## a-InGaZnO₄ model prepared by cooling at 270 K/ps, O atom (of a hydroxyl; neighbours In at 2.18 Å (which has 5 O), In at 2.20 Å (5 O), Zn at 2.45 Å (4 O); H at 0.990 Å; 0.99 Å from the defect) at an O vacancy holding two H (charge +2; as one H on metal and a hydroxyl; the missing O was bonded to 2 In and 2 Ga; nearest metals Ga at 1.8 Å, In at 2.0 Å, Ga at 2.4 Å, In at 2.6 Å and In at 3.7 Å)
HSE06 on r²SCAN geometries results
remark: such values missed their lab check; a learned potential made the glass
NQCC C_Q for ¹⁷O: -5.02 MHz
EFG asymmetry parameter η: 0.30